With DFT (PBE), we obtain for HfPtS2Se2 in Imm2 a formation enthalpy of -0.83 eV/atom.
With DFT-LDA, we obtain for delafossite CoO2Pt (remark: doubtful) a D(E) averaged from about 0.2 eV below to about 0.2 eV above EF of 0.212 states/eV per atom.
In the lab, MgO (Fm-3m) shows an ionisation energy of 9.1 eV (UPS). With hybrid DFT (HSE06), we obtain for the (10-10) surface of wurtzite MgO in P63mc (17.2 Å film) an ionization potential of 6.54 eV.
With DFT (PBE), we obtain for CaO2Zn in Cmmm a calculated electronic band gap of 1.86 eV.
Calculations on an Al-on-Sn substitution (next to 2 C and 2 Ge) in CGe2Si2Sn in P1 (1-in-6 replacement) with DFT-LDA yield a D(E) averaged from about 0.4 eV below to about 0.4 eV above EF of 0.132 states/eV per atom.
Calculations on a sheet of HfSTe in P3m1 (1 layer) with PBE+D3(BJ) yield a WF of 4.71 eV.
With PET-MAD-S 1.6 (machine-learned potential), we obtain for Lu substituting for La in La2Mg17 in R-3m (1 in 4) a substitutional energy of 1.16 eV.
Calculations on a sheet of NiPS4 in C2/m (2 monolayers) with rVV10 yield a WF of 5.56 eV.
In the lab, Ga2O3 (C2/m) shows a band gap of 4.9 eV (direct). Calculations on Ga2O3 in P-1 with PW91 yield a calculated largest energy gap near the Fermi level of 1.966 eV and a calculated ε(lowest unoccupied) − ε(highest occupied) of 1.966 eV.
With DFT (PBEsol), we obtain for the (100) surface plane of MgO6Sr2W in I4/m (11.1-Å-thick slab) a CBM depth below vacuum of 3.59 eV.
Experiment gives unstrained SeZn (F-43m) a band gap of 2.58 eV (298 K, direct). With DFT (PBEsol), we obtain for SeZn in I-4m2 (biaxially strained by +1.2% in the (001) plane) a calculated largest energy gap near the Fermi level of 1.130 eV and a calculated ε(lowest unoccupied) − ε(highest occupied) of 1.130 eV.
Measurements on RuSi (phase not stated) find a formation enthalpy of -84.5 kJ/mol (298 K). With DFT-LDA, we obtain for CsCl-type RuSi a formation enthalpy of -0.70 eV/atom.